Simulation summary

- tetragonal barium bismuth oxide Ba7Bi3O2 [#139]: OFR2 mean density of states in a window of roughly ±0.4 eV centred on E_F 0.492 states/eV per atom
- hexagonal Ca-Mg compound Ca5Mg [#187]: r²SCAN mean density of states in a window of roughly ±0.4 eV centred on E_F 1.112 states/eV per atom
- SrRh2B2N [I4/mmm], neutral B-on-N antisite, 30-atom cell: TM mean density of states in a window of roughly ±0.4 eV centred on E_F 0.334 states/eV per atom
- orthorhombic Mg2CdY3PtCu2 [#38]: rSCAN mean density of states in a window of roughly ±0.4 eV centred on E_F 0.806 states/eV per atom
- hexagonal titanium tantalum aluminum carbide TiTaAlC [#187], Ne(i)^0 center, 32-atom supercell: SG4 mean density of states in a window of roughly ±0.4 eV centred on E_F 0.330 states/eV per atom
- SrAuAs [P-6m2], neutral As-on-Au antisite, 24-atom cell: SCAN mean density of states in a window of roughly ±0.4 eV centred on E_F 0.204 states/eV per atom
- trigonal Co-Pd compound Co3Pd2 [#156]: OFR2 mean density of states in a window of roughly ±0.4 eV centred on E_F 0.950 states/eV per atom, spin polarisation near the Fermi level -63.61 %, maximum local spin moment 1.998 μ_B
- orthorhombic niobium tungsten molybdenum boride NbW2MoB4 [#38]: rMGGAC mean density of states in a window of roughly ±0.4 eV centred on E_F 0.366 states/eV per atom
- Sc2SbS [R3m], neutral Sc vacancy (site 2 of 2), 28-atom cell: LAK mean density of states in a window of roughly ±0.4 eV centred on E_F 0.530 states/eV per atom
- Sr2Pt3PdAl4 [P-4m2]: r²SCAN mean density of states in a window of roughly ±0.4 eV centred on E_F 0.460 states/eV per atom
- tetragonal Zr-Pd-Bi compound ZrPd14Bi [#123], V(Pd)^0 center (site 4 of 5), 32-atom supercell: GGA-PBEsol mean density of states in a window of roughly ±0.4 eV centred on E_F 1.008 states/eV per atom
- orthorhombic tantalum niobium molybdenum selenide Ta2NbMoSe8 [#44], V(Ta)^0 center, 24-atom supercell: rVV10 mean density of states in a window of roughly ±0.4 eV centred on E_F 0.559 states/eV per atom